First-principles data

Calculations on a gold–boron defect pair (AuSi–BSi) in Si (charge +1, spin 1/2, about C3v symmetry, nucleus: Si with 1 B at 2.06 Å and 3 Si at 2.38 to 2.39 Å, 2.06 Å from the atom with the most spin, mean of 3 alike) with PBEsol on HSE06 geometries (remark: sensitive to the k-mesh; rough, as it's sensitive to the k-mesh; the isotropic part lacks core polarization) yield an isotropic ²⁹Si hyperfine parameter A_iso of 7.48 MHz and a ²⁹Si anisotropic HFCC A_aniso (A∥ = A_iso + 2A_aniso) of -1.05 MHz.
Calculations on a carbon–oxygen defect pair (CSi–ON) in beta-Si₃N₄ (charge -2, spin 1/2, on the N site with 3 Si at a mean 1.74 Å, about C1 symmetry, nucleus: Si with 1 O at 1.64 Å, 3 N at 1.75 to 2.08 Å and 1 C at 1.95 Å, 1.95 Å from the atom with the most spin) with HSE (remark: the isotropic part lacks core polarization) yield an isotropic ²⁹Si hyperfine parameter A_iso of 36.7 MHz and a ²⁹Si anisotropic HFCC A_aniso (A∥ = A_iso + 2A_aniso) of 1.63 MHz.
Calculations on scandium substituting for silicon (ScSi) in alpha-quartz SiO₂ (space group P3₂21) (charge 0, spin 1/2, about C1 symmetry, nucleus: Si with 4 O at 1.60 to 1.63 Å, 4.17 Å from the atom with the most spin) with PBEsol on HSE06 geometries (remark: HSE06, which gave the structure, may spread the hole too far; the isotropic part lacks core polarization) yield an isotropic ²⁹Si hyperfine parameter A_iso of 0.94 MHz and a ²⁹Si anisotropic HFCC A_aniso (A∥ = A_iso + 2A_aniso) of -0.13 MHz.
Calculations on a fluorine–nitrogen defect pair (FC–NC) in 4H-SiC (space group P6₃mc) (4H polytype, charge +1, spin 1/2, on the hexagonal site of C and the quasi-cubic site of C, about C1 symmetry, nucleus: Si with 3 C at 1.87 to 1.99 Å, 3.11 Å from the atom with the most spin) with HSE (remark: this charge is never the stable one; rough, as it's sensitive to the k-mesh; the isotropic part lacks core polarization) yield an isotropic ²⁹Si hyperfine parameter A_iso of 43.9 MHz and a ²⁹Si anisotropic HFCC A_aniso (A∥ = A_iso + 2A_aniso) of -4.83 MHz.